Computed values

CIn₂Y₆ (space group Fm3̄m, No. 225); HSE06; density of states within about 0.2 eV of the Fermi energy 0.694 states/eV per atom
Al₂As₃Ga₃N₃Sb (space group P31m, No. 157); r²SCAN; volume per atom 17.4 Å³/atom
As₄GaIn₇Sb₄ (space group Pm, No. 6); GGA-PBEsol; calculated energy gap between occupied and unoccupied states 0.000 eV
scheelite LuO₄V, yttrium-on-lutetium substitution, on 1 of 4 sublattice sites; HSE06; calculated max. energy gap near EF 4.380 eV; calculated energy gap between occupied and unoccupied states 4.380 eV [experiment: undoped LuO4V (I41/amd): band gap 3.8 eV (single crystal)]
Mo₂S₆Ta, neutral molybdenum vacancy (site 1 of 2) in a sheet, supercell size: 27 atoms, reference: pure elements; LDA (remark: doubtful: it includes the strain energy of another functional's geometry); E_f 6.94 eV
Hg₃SSe₂ (space group Cmc2₁, No. 36), chlorine-on-selenium substitution, 25% Cl substitution; HSE06; calculated energy gap between occupied and unoccupied states 0.000 eV
Mo₂S₁₀Sn₂W (space group Cm, No. 8); HSE06+D3; volume per atom 20.0 Å³/atom
Al₂GeSe (space group I4̄2d, No. 122), (110)-oriented surface, 4.1-Å-thick slab; SOGGA; ionization potential (IP) 5.16 eV
Al₂NiSr (space group R3̄m, No. 166), (112̄0)-oriented surface, 6.3-Å-thick slab; GGA-PBEsol; E_vac − EF 3.63 eV
Ta4AuSiC2 (space group P-6m2), neutral C vacancy, 32-atom cell, from the pure elements; GGA-PBEsol; E_f 2.42 eV
BiSb₅Se₉ (space group Cm, No. 8); r2SCAN+D3(BJ) (remark: doubtful: the gap is so narrow that the bands may be inverted); electron effective mass m* 0.14 mₑ
Al₄N₃P (space group P3m1, No. 156); optB88-vdW; density of states within about 0.4 eV of the Fermi energy 0.049 states/eV per atom
NbRhZr₂ (space group P4/mmm, No. 123), (110)-oriented surface, 7.0-Å-thick slab; GGA-PBEsol; density of states within about 0.2 eV of the Fermi energy 1.513 states/eV per atom
Al₂C₈HfTa₄Zr (space group P1, No. 1); r²SCAN; formation energy -0.59 eV per atom
Ti3Rh2Pt2 (space group C2/m), (001) surface, 12.6 Å film; r²SCAN; average nearest-neighbour interatomic distance 2.532 Å; film thickness measured between the outermost atomic centers 11.16 Å; minimum atomic pair distance r_min 2.408 Å
As₂B₅P₂Sb (space group R3m, No. 160), neutral hydrogen at an interstitial site, 30 atoms per supercell; WC; calculated energy gap between occupied and unoccupied states 0.000 eV